Formula; Symmetry; System; Theory; Remark; Formation energy per atom [eV atom⁻¹]; experimental value
tetragonal HfCrCu6; P4/mmm; 1 + 1 superlattice; DFT-r2SCAN; -; 0.12; -
MgSiO3 post-perovskite; Cmcm; -; DFT-r2SCAN; -; -2.87; MgSiO3 (α1): formation enthalpy = -1548.9 kJ/mol (298 K)
orthorhombic YSi3; Cmcm; -; PET-OMAD-S (machine-learned potential); -; -0.44; -
rock-salt vanadium carbide; -; -; rMS-RPBEl; -; -0.48; formation enthalpy = -102.6 kJ/mol (NaCl type)
cubic CrIr3; Pm-3m; -; SevenNet-0 (machine-learned potential); -; -0.26; -
LaCo; P63/mmc; -; DFT-HSE06; doubtful: it includes the strain energy of another functional's geometry; -0.10; -
monoclinic Pd2AlSn; P21/c; 2 + 2 superlattice; optB88-vdW; doubtful: it includes the strain energy of another functional's geometry; -0.57; -
orthorhombic ScCo2AlGa; Cmmm; 1 + 1 superlattice; DFT-HSE06; doubtful: it includes the strain energy of another functional's geometry; -0.15; -
ε-triiron nitride; -; -; DFT-r2SCAN; doubtful; -0.01; -
orthorhombic VMoNi4; Pmmn; 2 + 2 superlattice; DFT-r2SCAN; -; -0.14; -
orthorhombic Ta5VPdAu; Pmm2; 3 + 3 superlattice; DFT-r2SCAN; -; -0.11; -
orthorhombic YZrNi2Al; Imm2; -; DFT-r2SCAN; -; -0.50; -
trigonal Ir2Pb3; P-3m1; -; PET-OMAD-S (machine-learned potential); -; 0.34; -
IrCo2Ni2; P4/n; 2 + 2 superlattice; SevenNet-l3i5 (machine-learned potential); -; -0.03; -
hexagonal YPtNiIn; P63mc; -; DFT (LDA); doubtful: it includes the strain energy of another functional's geometry; -0.70; -
monoclinic MgMnMo2O8; P2; 1 + 1 superlattice; DFT-r2SCAN; -; -2.37; -
HfTiBr3Cl3; P31m; 3 + 3 superlattice; r2SCAN+D3(BJ); -; -1.86; -
tetragonal Al6BiSbTe4; P4/nmm; 2 + 2 superlattice; DFT-PBEsol; -; -0.14; -
tetragonal TiPd2; I4/mmm; -; vdW-DF-cx; doubtful: it includes the strain energy of another functional's geometry; -0.66; -
hexagonal Hf3Zr3GeBi2; P-6; 1 + 1 superlattice; DFT-PBEsol; -; -0.36; -
orthorhombic Fe2CoNi2Ir7; Cmm2; 2 + 2 superlattice; MACE-MPA-0 (machine-learned potential); -; 0.00; -
rock-salt lead selenide; -; -; DFT-HSE06; -; -0.61; formation enthalpy = -102.9 kJ/mol (298 K)
rhombohedral molybdenum disulfide (MoS2); R-3m; -; r2SCAN+D3(BJ); -; -0.76; MoS2 (P63/mmc): formation enthalpy = -0.9539 eV/atom (single crystal, 298 K)
orthorhombic ordered IrRh2Al1.5Ga1.5; Pmmm; 2 + 2 superlattice; DFT-PBEsol; -; -0.82; -
orthorhombic La2CuAuIn2Ga4; Pmm2; 2 + 2 superlattice; DFT-r2SCAN; -; -0.62; -
orthorhombic LaYIr2As2; Pmm2; 2 + 2 superlattice; DFT-r2SCAN; -; -1.16; -
monoclinic SrY2Se2S2; P2/m; 3 + 3 superlattice; DFT-PBEsol; -; -2.04; -
orthorhombic ScAlTe3; Imm2; 1 + 1 superlattice; MS1; -; -0.72; -
Mo4C3; R-3m; -; DFT-PBEsol; -; -0.03; -
NbAl; P4/mmm; -; BLYP; -; -0.29; -
orthorhombic MnNi5; Amm2; -; DFT (LDA); doubtful: it includes the strain energy of another functional's geometry; 0.08; -
orthorhombic YSn; Cmcm; -; PET-MAD-S 1.6 (machine-learned potential); -; -0.87; -